Computed values

Crystal  Symmetry  Functional  Result
Hf5ZrFe8In2 intermetallic  C2/m  PET-OMat-S (machine-learned potential)  polycrystalline shear modulus in the Voigt-Reuss-Hill approximation 83.33 GPa; E_Hill 212.7 GPa; maximum phonon frequency at Γ (simulation cell) 245.4 cm^-1; E_mix (ref. Hf3Fe4In and Zr3Fe4In, both R-3m) 5.932 meV/atom; VRH Poisson's ratio 0.277; longitudinal sound velocity vl (polycrystalline) 4.886 km s⁻¹
Pb6SnS7  R-3  MACE-MPA-0 (machine-learned potential)  polycrystalline shear modulus in the Voigt-Reuss-Hill approximation 24.41 GPa; E_Hill 63.03 GPa; elastic tensor component C11 81.05 GPa; elastic tensor component C12 29.36 GPa; elastic tensor component C13 40.16 GPa; elastic tensor component C33 70.60 GPa
Ba2SrCaO4  P4/mmm  r²SCAN  polycrystalline shear modulus in the Voigt-Reuss-Hill approximation 47.40 GPa; E_Hill 120.1 GPa; VRH Poisson's ratio 0.266; longitudinal sound velocity vl (polycrystalline) 5.370 km s⁻¹; S-wave velocity of the polycrystalline material 3.030 km s⁻¹; θD^el 377.8 K
Zn2TeSe  P4mm  optB88-vdW  polycrystalline shear modulus in the Voigt-Reuss-Hill approximation 14.16 GPa; E_Hill 35.15 GPa; VRH Poisson's ratio 0.241